When TiWB (No. 63) is calculated with DFT-r2SCAN, the reflectivity (450 nm) is 51 %, the reflectivity (550 nm) is 51 %, the reflectivity (633 nm) is 54 % and the reflectivity (650 nm) is 54 %.
When LaAgTa₂O₇ (No. 119) is calculated with DFT-HSE06, the calculated direct band gap is 2.99 eV, the calculated energy gap including spin-orbit interaction is 2.81 eV and the calculated direct gap E_g,dir with spin-orbit coupling included is 2.81 eV.
When Ba₃TaNb₄O₁₅ (No. 127) is calculated with DFT-r2SCAN, the density of electronic states at ε_F is 0.083 per eV per atom.
When C₁₂H₂₁ClO₃Sn₂ (No. 2) is calculated with r²SCAN+rVV10, the hole effective mass at 18° from the b axis is 18 m_0 and the hole effective mass at 13° from the a axis is 48 m_0.